| Formula | Symmetry | System | Method | Result |
|---|---|---|---|---|
| cubic RbSbP₂ | Fd3̄m | - | DFT-PBE | density of states within about 0.2 eV of the Fermi energy 0.960 states/eV per atom |
| orthorhombic Sn₄Pt | Ccce | biaxial ε∥ = +2%, (001) plane | DFT-r2SCAN | density of states within about 0.2 eV of the Fermi energy 0.333 states/eV per atom; E(ε) − E(0) 7.241 meV/atom; average in-plane normal stress (+ tensile, − compressive) 2.330 GPa |
| monoclinic SnMoS₄ | C2/m | - | SCAN | density of states within about 0.2 eV of the Fermi energy 0.378 states/eV per atom |
| orthorhombic ordered Ta₀.₇₅Nb₀.₂₅C | Cmmm | - | DFT-PBEsol | density of states within about 0.2 eV of the Fermi energy 0.323 states/eV per atom |